Relaxed structures from a DFT study of C on Si's site near the interface of SiO2 on the polar faces of 4H-SiC (model 3)

They can include metastable forms and reference structures, such as a clean host or a free molecule. Learned potentials proposed many of the starting structures, and made any amorphous part.

A periodic cell (C92H8O62Si118, charge -1, net moment 1 μB), relaxed in HSE06:
280
Lattice="11.0972 0 0 -0.4268 11.089 0 -0.2774 0.1456 26.3739" pbc="T T T"
C 4.087 4.485 0.582
C 3.265 7.476 0.563
C 0.028 0.055 0.75
C 8.02 0.795 0.672
C 5.015 1.525 0.708
C 10.117 3.014 0.735
C 7.114 3.768 0.668
C 1.136 5.218 0.747
C 5.496 9.649 0.672
C 1.943 2.181 0.758
C 9.282 5.968 0.782
C 6.298 6.71 0.755
C 0.323 8.17 0.793
C 8.505 8.978 0.808
C 2.401 10.41 0.831
Si 3.698 2.749 1.247
Si 9.761 1.266 1.283
Si 6.723 2.031 1.315
Si 8.832 4.244 1.32
Si 5.823 4.981 1.293
Si 2.85 5.736 1.259
Si 8.016 7.204 1.348
Si 4.999 7.941 1.293
Si 4.176 10.884 1.289
Si 0.713 3.496 1.351
Si -0.119 6.454 1.371
Si 2.023 8.653 1.365
Si 10.221 9.445 1.412
Si 7.167 10.184 1.362
Si 1.615 0.54 1.628
C 9.723 1.274 3.201
C 6.72 2.022 3.199
C 3.713 2.76 3.168
C 0.738 3.497 3.237
C 8.844 4.236 3.212
C 5.845 4.978 3.185
C 2.876 5.728 3.172
C 8.008 7.213 3.228
C 5 7.939 3.19
C 7.16 10.16 3.233
C 4.161 10.886 3.199
C -0.107 6.457 3.251
C 2.035 8.662 3.253
C 10.171 9.424 3.284
C 1.608 0.54 3.415
Si 6.295 0.296 3.848
Si 8.432 2.508 3.841
Si 5.428 3.255 3.823
Si 2.451 4.001 3.835
Si 7.565 5.472 3.837
Si 4.574 6.214 3.831
Si 6.715 8.429 3.847
Si 3.339 1.046 3.892
Si 0.305 1.79 3.914
Si 10.556 4.734 3.867
Si 1.604 6.941 3.872
Si 9.718 7.694 3.883
Si 3.737 9.165 3.863
Si 0.764 9.882 3.947
Si 8.874 10.65 3.876
C 6.298 0.293 5.737
C 8.435 2.509 5.734
C 5.439 3.254 5.718
C 2.459 3.998 5.735
C 7.574 5.471 5.729
C 4.584 6.213 5.725
C 6.719 8.424 5.736
C 3.328 1.044 5.773
C 0.32 1.784 5.788
C 10.569 4.736 5.756
C 1.61 6.947 5.762
C 9.718 7.692 5.768
C 3.738 9.169 5.754
C 0.763 9.897 5.815
C 8.868 10.645 5.762
Si 1.612 0.549 6.413
Si 9.713 1.282 6.391
Si 6.721 2.021 6.356
Si 3.74 2.772 6.38
Si 0.756 3.51 6.396
Si 8.861 4.24 6.364
Si 5.863 4.98 6.356
Si 2.888 5.717 6.385
Si -0.097 6.462 6.396
Si 8.006 7.196 6.372
Si 5.013 7.932 6.376
Si 2.042 8.665 6.417
Si 10.146 9.412 6.414
Si 7.154 10.146 6.37
Si 4.171 10.89 6.388
C 6.722 2.018 8.233
C 8.874 4.244 8.237
C 5.866 4.98 8.236
C 8.017 7.199 8.249
C 7.158 10.138 8.246
C 1.611 0.55 8.301
C 9.723 1.279 8.261
C 3.735 2.77 8.257
C 0.764 3.508 8.281
C 2.889 5.718 8.272
C -0.086 6.47 8.28
C 5.013 7.928 8.259
C 2.04 8.67 8.3
C 10.155 9.419 8.294
C 4.164 10.886 8.264
Si 10.996 0.055 8.941
Si 8.014 0.779 8.862
Si 5.005 1.531 8.88
Si 2.044 2.277 8.937
Si 10.146 3.004 8.894
Si 7.162 3.754 8.85
Si 4.162 4.484 8.91
Si 1.185 5.234 8.924
Si 9.302 5.971 8.893
Si 6.311 6.705 8.879
Si 3.31 7.434 8.934
Si 8.452 8.919 8.913
Si 5.449 9.653 8.888
Si 2.461 10.397 8.929
Si 0.334 8.192 8.954
C 8.013 0.767 10.721
C 7.172 3.754 10.708
C 6.323 6.706 10.746
C -0.101 0.065 10.845
C 4.995 1.525 10.755
C 2.051 2.281 10.841
C 10.148 2.996 10.77
C 4.161 4.481 10.801
C 1.183 5.236 10.815
C 9.323 5.974 10.767
C 3.303 7.428 10.837
C 8.471 8.916 10.798
C 5.448 9.645 10.766
C 2.458 10.399 10.822
C 0.344 8.206 10.867
Si 6.73 2.016 11.274
Si 9.674 1.29 11.436
Si 0.742 3.512 11.428
Si 8.877 4.25 11.37
Si 5.898 4.978 11.356
Si 8.036 7.173 11.427
Si 5.034 7.91 11.393
Si 7.17 10.136 11.371
Si 4.176 10.884 11.403
Si 1.615 0.554 11.468
Si 3.769 2.768 11.496
Si 2.88 5.692 11.485
Si -0.086 6.472 11.469
Si 2.054 8.69 11.51
Si 10.158 9.437 11.521
C 6.722 1.98 13.064
C 8.909 4.251 13.195
C 5.881 4.969 13.168
C 7.155 10.114 13.233
C 9.624 1.292 13.345
C 0.721 3.516 13.304
C 8.052 7.157 13.276
C 5.042 7.876 13.259
C 4.193 10.87 13.286
C 1.62 0.583 13.363
C 2.87 5.667 13.429
C -0.056 6.489 13.375
C 3.803 2.76 13.471
C 2.093 8.715 13.454
C 10.18 9.463 13.487
Si 6.337 0.323 13.747
Si 6.774 8.348 13.796
Si 0.239 1.795 13.854
Si 8.269 2.632 13.886
Si 5.675 3.267 13.917
Si 10.523 4.766 13.904
Si 4.649 6.127 13.851
Si 3.375 1.008 13.97
Si 2.401 3.902 14.046
Si 1.652 6.979 14.03
Si 9.699 7.681 13.981
Si 3.877 9.145 13.975
Si 8.792 10.657 13.976
Si 7.55 5.273 14.061
Si 0.826 9.99 14.116
C 7.129 3.534 15.139
O 6.43 0.475 15.367
O 6.746 8.277 15.424
O 0.085 1.875 15.469
O 4.796 5.949 15.467
H 9.662 7.63 15.464
O 3.442 0.801 15.606
O 10.333 4.877 15.55
O 4.248 9.106 15.612
O 8.476 10.672 15.612
O 2.06 3.625 15.686
O 1.764 7.137 15.675
O 1.062 10.231 15.785
H 7.158 3.61 16.216
Si 7.12 11.077 16.415
Si 1.007 2.658 16.53
Si 5.604 8.723 16.467
Si 2.417 0.171 16.694
Si 10.577 4.935 17.136
Si 4.753 6.037 17.055
Si 1.915 6.764 17.233
O 6.345 9.923 17.274
O 7.899 1.199 17.406
O 1.695 1.464 17.366
O 0.009 3.451 17.536
O 5.315 7.499 17.484
O 0.682 5.86 17.621
O 3.237 5.918 17.55
O 5.529 4.807 17.734
O 9.396 5.62 18.024
O 2.752 10.594 17.995
O 1.891 7.945 18.34
Si 7.61 1.649 18.897
O 7.09 3.175 19.006
Si 5.761 4.087 19.153
Si 9.66 6.474 19.405
O 10.585 7.843 19.374
C 2.644 10.57 19.37
O 6.507 0.701 19.621
O 4.511 3.131 19.571
Si 1.03 8.365 19.639
O 9.001 1.496 19.715
O 3.74 9.8 19.814
O 1.433 9.983 19.772
O 3.094 0.788 19.916
O 8.177 6.899 19.898
O 6.043 5.27 20.227
O 10.374 5.409 20.412
O 5.781 7.925 20.375
Si 3.822 2.089 20.626
Si 6.764 6.661 20.65
Si 4.694 9.023 20.899
O 1.379 7.727 21.102
Si 6.264 0.622 21.224
Si 9.05 1.679 21.309
O 4.977 1.514 21.608
O 2.865 3.013 21.578
O 9.445 3.196 21.616
O 5.564 10.176 21.648
Si 10.324 4.533 21.761
O 7.585 1.269 21.911
O 3.786 8.193 21.936
O 10.108 0.686 22.007
O 2.776 5.716 21.982
O 7.129 6.478 22.231
Si 2.475 7.301 22.217
O 0.684 4.173 22.332
Si 2.292 4.242 22.481
O 9.551 5.408 22.857
O 8.78 9.646 23.258
Si 8.171 6.018 23.369
Si 9.504 11.081 23.443
O 2.061 7.583 23.797
O 2.702 4.173 24.071
O -0.125 11.073 24.113
O 8.659 7.284 24.229
Si 8.084 8.75 24.411
O 9.012 0.808 24.475
O 7.526 5.042 24.457
O 6.478 8.671 24.521
O 5.194 3.977 24.634
O 7.229 2.478 24.657
O 4.075 6.351 24.735
O 3.989 9.077 24.669
O 5.93 11.145 24.682
Si 3.189 7.699 25.016
Si 3.866 4.767 25.065
Si 7.584 1.016 25.196
Si 6.704 3.881 25.19
Si 5.387 9.693 25.192
Si 0.817 0.409 25.573
O 1.357 1.979 25.728
O 8.578 9.388 25.801
O 1.739 10.567 25.796
H 4.741 1.656 25.985
H 9.881 3.18 26.012
H 0.799 5.351 26.024
H 6.046 6.856 26.035
H 9.035 6.134 26.066
H 0.04 8.327 26.071

A periodic cell (C183H16O124Si237), relaxed in HSE06:
560
Lattice="10.6704 11.089 0 -11.524 11.089 0 -0.2774 0.1456 26.3739" pbc="T T T"
C 4.1 4.494 0.615
C 3.267 7.479 0.588
C 3.681 15.574 0.576
C 2.837 18.573 0.576
C -0.975 3.012 0.744
C 5.503 9.639 0.689
C -5.603 9.654 0.677
C -3.5 11.884 0.667
C 7.597 11.874 0.688
C -6.507 12.618 0.714
C 4.596 12.611 0.707
C -1.404 14.102 0.736
C -4.407 14.857 0.68
C 6.707 14.854 0.672
C 0.717 16.307 0.746
C 0.03 0.056 0.757
C 1.948 2.184 0.764
C 1.142 5.22 0.759
C -1.81 5.967 0.803
C -4.794 6.712 0.757
C 6.3 6.708 0.774
C 0.326 8.171 0.802
C -2.594 8.976 0.823
C 8.508 8.978 0.814
C -8.696 10.413 0.837
C 2.405 10.41 0.838
C -0.398 11.141 0.754
C 1.52 13.269 0.754
C -2.238 17.058 0.786
C -0.101 19.261 0.796
Si 3.278 13.837 1.235
Si -2.256 4.243 1.331
Si 2.853 5.74 1.276
Si -6.097 7.944 1.293
Si 5.002 7.937 1.312
Si -6.922 10.889 1.291
Si 4.181 10.881 1.288
Si -1.761 12.354 1.281
Si 9.337 12.353 1.287
Si -4.797 13.119 1.315
Si 6.303 13.117 1.314
Si -7.822 13.841 1.253
Si 0.291 14.585 1.345
Si -2.688 15.333 1.321
Si -5.693 16.071 1.312
Si 5.41 16.068 1.288
Si 2.432 16.825 1.252
Si 0.717 3.497 1.354
Si -0.115 6.456 1.38
Si -3.078 7.203 1.357
Si 2.023 8.657 1.377
Si -0.877 9.445 1.416
Si -3.931 10.186 1.362
Si 7.17 10.178 1.375
Si -0.541 17.544 1.369
Si -3.505 18.293 1.351
Si 1.596 19.747 1.372
Si -1.301 20.535 1.413
Si -9.908 11.633 1.631
Si 1.191 11.631 1.628
C 0.74 3.498 3.242
C -2.25 4.236 3.223
C 2.877 5.731 3.186
C -3.089 7.214 3.239
C -6.095 7.941 3.193
C 5.001 7.94 3.206
C -3.937 10.163 3.237
C 7.162 10.159 3.246
C -6.936 10.888 3.203
C 4.163 10.886 3.203
C -1.801 12.364 3.204
C 9.297 12.363 3.209
C -4.802 13.11 3.203
C 6.295 13.111 3.203
C 3.289 13.849 3.164
C -7.809 13.85 3.176
C 0.314 14.586 3.235
C -2.677 15.326 3.216
C -5.675 16.068 3.2
C 5.424 16.067 3.185
C 2.454 16.816 3.169
C -3.513 18.304 3.234
C -0.105 6.459 3.262
C 2.035 8.665 3.265
C -0.926 9.425 3.291
C -0.531 17.546 3.252
C 1.608 19.753 3.259
C -1.352 20.514 3.288
C -9.916 11.631 3.42
C 1.182 11.631 3.418
Si 2.452 4.002 3.836
Si -3.53 5.473 3.838
Si 4.576 6.215 3.838
Si -4.382 8.432 3.847
Si -5.228 11.386 3.848
Si 5.869 11.386 3.849
Si -3.09 13.597 3.838
Si 8.006 13.597 3.842
Si -6.094 14.343 3.824
Si 5.003 14.344 3.818
Si 2.027 15.089 3.827
Si -3.955 16.563 3.838
Si 4.151 17.303 3.825
Si 0.305 1.792 3.914
Si -0.54 4.736 3.868
Si 1.604 6.945 3.878
Si -1.378 7.696 3.886
Si 6.717 8.43 3.852
Si -7.36 9.167 3.86
Si 3.737 9.168 3.867
Si -2.224 10.652 3.875
Si 8.874 10.651 3.877
Si -8.186 12.136 3.892
Si 2.913 12.136 3.888
Si -0.121 12.881 3.91
Si -0.965 15.823 3.861
Si 1.18 18.03 3.866
Si -1.803 18.783 3.88
Si 0.336 20.972 3.947
Si 0.763 9.884 3.951
C 2.459 4.001 5.738
C -3.525 5.474 5.735
C 4.583 6.216 5.733
C -4.38 8.427 5.741
C 6.718 8.426 5.745
C -5.225 11.381 5.741
C 5.871 11.382 5.743
C -3.089 13.599 5.736
C 8.006 13.6 5.739
C -6.084 14.343 5.722
C 5.012 14.344 5.719
C 2.033 15.088 5.732
C -3.949 16.562 5.734
C 4.157 17.304 5.724
C 0.317 1.787 5.791
C -0.529 4.74 5.76
C 1.608 6.952 5.769
C -1.381 7.695 5.775
C -7.36 9.171 5.755
C 3.736 9.173 5.761
C 0.759 9.9 5.824
C -2.231 10.646 5.767
C 8.866 10.645 5.768
C -8.197 12.133 5.775
C 2.9 12.133 5.775
C -0.108 12.875 5.79
C -0.954 15.826 5.754
C 1.183 18.037 5.76
C -1.806 18.782 5.77
C 0.332 20.987 5.819
Si -4.802 13.109 6.35
Si -5.66 16.071 6.349
Si 5.435 16.071 6.349
Si 0.755 3.513 6.388
Si -2.237 4.242 6.359
Si 2.885 5.721 6.379
Si -0.098 6.465 6.393
Si -3.093 7.199 6.368
Si -6.086 7.934 6.369
Si 5.011 7.935 6.375
Si 2.039 8.669 6.417
Si -0.956 9.415 6.418
Si -3.943 10.146 6.372
Si 7.154 10.146 6.372
Si -6.927 10.891 6.383
Si 4.17 10.893 6.388
Si -9.915 11.64 6.406
Si 1.183 11.641 6.41
Si -1.812 12.371 6.387
Si 9.284 12.372 6.386
Si 6.293 13.11 6.351
Si -7.784 13.861 6.371
Si 3.312 13.861 6.372
Si 0.33 14.601 6.387
Si -2.661 15.33 6.356
Si 2.46 16.807 6.374
Si -0.523 17.551 6.386
Si -3.518 18.287 6.367
Si 1.613 19.755 6.408
Si -1.382 20.501 6.412
C -2.225 4.247 8.239
C -4.801 13.104 8.231
C 6.293 13.106 8.234
C -2.65 15.334 8.236
C -5.66 16.072 8.234
C 5.435 16.072 8.236
C -3.509 18.289 8.248
C 0.762 3.513 8.276
C 2.884 5.724 8.268
C -0.089 6.476 8.283
C -3.083 7.202 8.252
C -6.087 7.93 8.258
C 5.01 7.932 8.262
C 2.037 8.675 8.306
C -0.95 9.42 8.309
C -3.938 10.137 8.259
C 7.156 10.138 8.259
C -6.933 10.889 8.263
C 4.162 10.89 8.27
C -9.918 11.641 8.298
C 1.181 11.641 8.306
C -1.804 12.366 8.262
C 9.29 12.367 8.259
C -7.79 13.859 8.25
C 3.307 13.858 8.255
C 0.338 14.598 8.277
C 2.458 16.81 8.265
C -0.514 17.561 8.276
C 1.61 19.761 8.296
C -1.378 20.506 8.301
Si -3.94 3.751 8.835
Si -4.365 14.839 8.831
Si 2.042 2.281 8.919
Si -0.95 3.002 8.874
Si 4.154 4.487 8.886
Si 1.182 5.239 8.914
Si -1.796 5.978 8.882
Si -4.788 6.71 8.867
Si 6.309 6.711 8.865
Si 3.307 7.438 8.928
Si -2.65 8.913 8.925
Si -5.65 9.654 8.883
Si 5.445 9.656 8.888
Si -8.638 10.399 8.915
Si 2.46 10.401 8.928
Si -0.53 11.145 8.941
Si 10.564 11.145 8.929
Si -3.512 11.868 8.862
Si 7.582 11.869 8.861
Si -6.519 12.623 8.869
Si 4.577 12.623 8.877
Si 1.616 13.368 8.929
Si -1.374 14.089 8.876
Si 3.726 15.574 8.892
Si 0.756 16.324 8.913
Si -2.222 17.065 8.876
Si 2.881 18.524 8.921
Si -0.095 19.282 8.943
Si -3.079 20.001 8.917
Si 0.332 8.197 8.953
C -3.931 3.753 10.698
C -4.776 6.713 10.743
C -3.515 11.856 10.733
C 7.578 11.857 10.73
C -4.358 14.841 10.692
C -5.204 17.803 10.74
C -0.112 0.064 10.837
C -0.946 2.991 10.751
C 4.147 4.487 10.776
C 1.179 5.243 10.811
C -1.775 5.983 10.765
C 3.3 7.434 10.837
C -2.634 8.904 10.839
C -5.651 9.648 10.766
C 5.443 9.65 10.773
C -8.641 10.405 10.808
C 2.459 10.406 10.825
C -6.528 12.622 10.751
C 4.569 12.621 10.762
C -9.476 13.378 10.825
C 1.622 13.373 10.842
C -1.37 14.078 10.754
C 3.72 15.572 10.786
C 0.751 16.326 10.811
C -2.202 17.07 10.758
C 2.874 18.519 10.83
C -3.065 19.991 10.828
C 0.341 8.213 10.874
C -0.533 11.154 10.856
C -0.087 19.296 10.86
Si -2.211 4.247 11.309
Si -5.22 4.984 11.302
Si -4.799 13.108 11.274
Si 6.299 13.109 11.28
Si -2.639 15.334 11.303
Si -5.646 16.072 11.294
Si 0.741 3.518 11.408
Si -3.07 7.157 11.435
Si -6.071 7.918 11.384
Si 5.026 7.918 11.389
Si -3.938 10.137 11.384
Si 7.158 10.137 11.38
Si -6.925 10.89 11.386
Si 4.174 10.892 11.406
Si -9.916 11.649 11.435
Si -1.853 12.382 11.432
Si 9.242 12.381 11.422
Si 0.315 14.602 11.417
Si -3.497 18.245 11.427
Si 2.876 5.701 11.473
Si -0.082 6.481 11.463
Si -9.045 8.696 11.489
Si 2.054 8.7 11.506
Si -0.94 9.44 11.531
Si 1.187 11.646 11.466
Si -7.76 13.868 11.466
Si 3.338 13.862 11.485
Si 2.446 16.788 11.474
Si -0.511 17.565 11.457
Si -1.37 20.525 11.507
C -2.18 4.261 13.131
C -5.237 4.99 13.115
C -4.804 13.087 13.081
C 6.295 13.089 13.088
C -2.61 15.346 13.123
C -5.662 16.077 13.105
C 0.713 3.527 13.287
C -6.065 7.885 13.255
C 5.036 7.883 13.261
C -3.951 10.112 13.257
C 7.149 10.11 13.25
C -6.906 10.886 13.268
C 4.199 10.886 13.296
C -9.916 11.686 13.318
C 9.187 12.394 13.345
C 0.286 14.609 13.299
C -3.49 18.195 13.348
C 2.873 5.678 13.428
C -0.053 6.498 13.378
C -3.064 7.109 13.359
C -9.012 8.727 13.423
C 2.092 8.729 13.448
C 1.193 11.679 13.362
C -1.908 12.396 13.358
C -7.724 13.875 13.445
C 2.438 16.767 13.432
C -0.485 17.579 13.374
C -0.93 9.47 13.504
C 3.377 13.866 13.478
C -1.361 20.551 13.462
Si 0.24 1.806 13.835
Si -2.809 2.66 13.85
Si 4.643 6.138 13.85
Si -4.352 8.354 13.833
Si 6.751 8.353 13.827
Si -5.199 11.424 13.759
Si 5.912 11.424 13.77
Si -3.239 13.749 13.847
Si 4.207 17.233 13.849
Si -0.574 4.775 13.889
Si -3.556 5.269 13.871
Si -8.162 12.118 13.914
Si -0.183 12.887 13.857
Si -5.87 14.393 13.873
Si 5.231 14.395 13.886
Si -1.007 15.855 13.886
Si -3.983 16.355 13.862
Si 2.392 3.919 14.034
Si 1.661 6.997 14.031
Si -1.377 7.688 14.016
Si -7.237 9.163 13.955
Si 3.87 9.16 13.975
Si -2.318 10.668 14.002
Si 8.789 10.66 13.98
Si 2.948 12.108 13.978
Si 1.966 15.004 14.049
Si 1.223 18.09 14.026
Si -1.805 18.776 14
Si -10.287 10.001 14.061
Si 0.828 9.999 14.124
C -3.925 3.736 15.093
C -4.358 14.823 15.085
O 0.075 1.895 15.444
O 6.732 8.251 15.45
O -5.089 11.644 15.373
O 6.055 11.641 15.384
O -0.857 4.883 15.523
O 4.878 5.929 15.457
O -6.251 5.951 15.458
H -1.398 7.646 15.498
O -4.383 8.256 15.457
O -8.108 11.942 15.537
O -0.332 12.953 15.469
O -1.312 15.933 15.517
H -1.825 18.749 15.482
O -6.862 9.137 15.586
O 4.252 9.13 15.606
O -2.649 10.695 15.633
O 8.485 10.655 15.613
O 3.021 11.9 15.61
O 2.043 3.649 15.665
O 1.791 7.179 15.667
O -10.088 10.261 15.706
O 1.622 14.722 15.68
O 1.327 18.293 15.663
O 1.069 10.239 15.785
H -3.921 3.73 16.177
H -4.355 14.818 16.169
Si -4.004 11.111 16.441
Si 7.146 11.085 16.437
Si 0.996 2.674 16.511
Si -5.539 8.74 16.479
Si 5.586 8.732 16.483
Si 0.586 13.741 16.531
Si -9.14 11.278 16.59
Si 2.001 11.26 16.703
Si -0.552 4.943 17.109
Si 4.758 6.028 17.053
Si -1.011 15.987 17.104
Si 4.277 17.139 17.051
Si 1.92 6.761 17.221
Si 1.427 17.866 17.218
O 6.337 9.937 17.266
O -4.799 9.95 17.265
O -9.839 12.559 17.322
O -3.662 12.313 17.442
O 7.548 12.27 17.435
O 1.281 12.558 17.37
O -0.011 3.465 17.502
O 0.657 5.877 17.539
O 3.227 5.873 17.482
O -5.867 7.524 17.491
O 5.27 7.508 17.487
O -0.429 14.531 17.511
O 0.167 16.967 17.506
O 2.745 16.994 17.479
O 5.051 15.923 17.747
O -8.395 10.561 17.816
O -5.973 15.919 17.766
O -1.716 5.623 18.016
O 2.76 10.581 17.988
O -2.199 16.606 18.021
O 1.921 7.894 18.373
O 1.385 18.97 18.395
Si 7.215 12.764 18.911
O 6.631 14.266 18.92
Si -3.929 12.745 18.952
O -4.444 14.274 19.052
Si 5.307 15.163 19.145
Si -5.763 15.201 19.198
Si -1.398 6.426 19.424
O -0.494 7.806 19.375
Si -8.508 10.546 19.43
C 2.648 10.56 19.373
Si -1.94 17.416 19.431
O -1.017 18.766 19.423
O 6.131 11.795 19.631
O 4.059 14.203 19.557
O -7.015 14.268 19.624
Si 1.04 8.346 19.656
O -5.021 11.779 19.67
O -2.525 12.595 19.742
Si 0.489 19.319 19.711
O 3.749 9.803 19.814
O 1.438 9.965 19.758
O 8.592 12.714 19.76
O -7.256 9.62 19.905
O -9.923 9.837 19.855
O 2.656 11.864 19.907
O -3.405 17.892 19.906
O -2.862 6.796 19.997
O -8.441 12.043 20.069
O -5.046 5.215 20.246
O -0.629 5.326 20.35
O -5.536 16.362 20.294
O 5.762 7.926 20.403
O -1.213 16.332 20.401
O -5.205 7.858 20.502
Si 3.383 13.162 20.625
Si -4.279 6.554 20.737
Si -4.799 17.744 20.704
Si -7.654 13.289 20.757
Si 4.691 9.043 20.924
Si -6.31 8.924 21.018
O 1.37 7.744 21.135
O 0.951 18.687 21.14
Si 5.855 11.726 21.233
Si -5.248 11.687 21.283
Si -2.446 12.696 21.346
Si 8.617 12.849 21.363
O 4.55 12.598 21.591
O 2.42 14.066 21.583
O -1.683 3.276 21.732
O -5.514 10.155 21.73
O 5.583 10.19 21.65
O -6.487 12.639 21.676
O -8.562 14.198 21.731
O -2.018 14.178 21.742
Si -0.721 4.57 21.773
Si -1.196 15.551 21.812
O -3.909 12.305 21.95
O 7.15 12.407 21.932
O -7.271 8.11 22.018
O 3.767 8.249 21.971
O -1.409 11.644 21.983
O 9.671 11.834 22.033
O 2.4 16.754 22.03
O 2.777 5.77 22.054
O -3.962 6.313 22.313
Si 2.464 7.35 22.265
O -4.409 17.59 22.275
Si 2.064 18.33 22.262
O 0.71 4.167 22.369
O 0.276 15.271 22.391
Si 1.889 15.292 22.518
Si 2.302 4.31 22.582
O -1.412 5.605 22.784
O -1.996 16.469 22.85
O -2.29 9.549 23.281
O 8.731 9.701 23.274
Si -2.841 5.95 23.408
Si -1.593 11.001 23.446
Si -3.344 17.121 23.391
Si 9.487 11.121 23.462
O 2.048 7.617 23.843
O 1.604 18.665 23.82
O -0.13 11.043 24.125
O -11.236 11.074 24.123
O 2.346 15.21 24.095
O 2.669 4.234 24.173
O -2.803 18.397 24.205
O -2.545 7.215 24.345
O -3.268 4.803 24.435
Si -3.045 8.715 24.441
O -2.537 11.838 24.441
Si -3.436 19.84 24.416
O -4.652 8.703 24.512
O 8.592 11.97 24.494
O -3.997 16.17 24.497
O 6.489 8.588 24.56
O 4.884 15.274 24.594
O -7.145 9.114 24.685
O 3.996 9.075 24.69
O 5.988 11.056 24.674
O -5.205 11.182 24.695
O 6.616 13.473 24.689
O -4.256 13.59 24.662
O -6.327 15.078 24.652
O 3.623 17.481 24.745
O 4.088 6.373 24.766
Si -7.936 7.728 25.031
Si 3.187 7.709 25.049
Si 3.883 4.793 25.114
Si 3.483 15.892 25.063
Si 5.41 9.64 25.213
Si -5.738 9.722 25.194
Si -3.942 12.108 25.185
Si 7.149 12.069 25.214
Si -4.812 14.982 25.201
Si 6.339 14.953 25.189
Si -10.709 11.498 25.578
Si 0.39 11.486 25.577
O 1.36 1.977 25.737
O 0.928 13.057 25.728
O -2.535 9.378 25.814
O 8.57 9.405 25.806
O -9.364 10.563 25.803
O 1.74 10.557 25.805
H -1.215 3.181 26.021
H 0.81 5.356 26.036
H -5.048 6.865 26.036
H -6.784 12.75 25.991
H 4.33 12.737 25.983
H -1.644 14.268 26.013
H 0.378 16.441 26.022
H -2.057 6.13 26.088
H 6.044 6.851 26.054
H 0.045 8.327 26.08
H -2.487 17.225 26.07
H -0.384 19.42 26.074
